Calculated properties

We ran MACE-MPA-0 (machine-learned potential) on trigonal Al$_{2}$Cu$_{3}$PdZr$_{2}$ (P3m1) and found that its bulk modulus is 130 GPa.